Simulation summary

Compound; System; Theory; Entropy at 298 K and 1 bar relative to the separated reactants [J/(mol K)]; Al-B distance (additional bond between the two reactants) [Å]; Al-B Mayer bond order (additional bond between the two reactants); Al-H distance (additional bond between the two reactants) [Å]; Al-H Mayer bond order (additional bond between the two reactants); Total Hirshfeld charge on the first reactant's atoms [e]
product adduct in the gas-phase ligand-exchange reaction of Al(C2H5)3 with BH3 to give AlH(C2H5)2 and BH2CH2CH3; spin singlet; ωB97X-D3(BJ); -152.6; 2.20; 0.37; 1.75; 0.43; 0.15